With LDA, we obtain for TiOs2 (space group P63/mmc) (cell parameters taken from ZrOs2) a density of states within about 0.4 eV of the Fermi energy of 1.123 states/eV per atom. Calculations on Li8WO6 (space group R-3) with PBE+U (remark: doubtful) yield a density of states within about 0.4 eV of the Fermi energy of 0.448 states/eV per atom. With PBEsol, we obtain for Ti3Al3C5 (space group P63/mmc) (under an applied pressure of 5 GPa) a density of states within about 0.4 eV of the Fermi energy of 0.130 states/eV per atom. With PBEsol, we obtain for Zr3C2N (space group P6322) a density of states within about 0.4 eV of the Fermi energy of 0.313 states/eV per atom. With PBEsol, we obtain for AuInCr4S8 (space group F-43m) (spin-polarized, FM) a density of states within about 0.4 eV of the Fermi energy of 0.118 states/eV per atom, a spin polarization ratio near the Fermi energy of 31.70 % and a maximum spin magnetic moment on a single atom of 2.609 Bohr magnetons. Calculations on RhIr3O8 (space group P2/m) with r2SCAN yield a density of states within about 0.4 eV of the Fermi energy of 0.493 states/eV per atom. Calculations on Mg2LaPt9 (space group R-3m) with PBE yield a density of states within about 0.4 eV of the Fermi energy of 0.634 states/eV per atom. With PBEsol, we obtain for AuCu3Sn4 (space group Pmma) (+1% biaxial strain in the (001) plane) a density of states within about 0.4 eV of the Fermi energy of 0.341 states/eV per atom, an energy relative to the unstrained structure of 1.525 meV atom⁻¹ and an avg. in-plane stress (+ = tension) of 1.364 GPa. Calculations on 1T'-MoTe2 (+3% (001) biaxial strain) with PBE+D3(BJ) yield a density of states within about 0.4 eV of the Fermi energy of 0.399 states/eV per atom, an energy relative to the unstrained structure of 20.18 meV atom⁻¹ and an avg. in-plane stress (+ = tension) of 4.448 GPa. With r2SCAN, we obtain for ZrTa2C3 (space group P-3m1) a density of states within about 0.4 eV of the Fermi energy of 0.275 states/eV per atom. With PBE, we obtain for Hf3W3CN5 (space group P3m1) a density of states within about 0.4 eV of the Fermi energy of 0.423 states/eV per atom. With PBE+D3(BJ), we obtain for Ti5S7Se3 (space group P3m1) a density of states within about 0.4 eV of the Fermi energy of 0.261 states/eV per atom.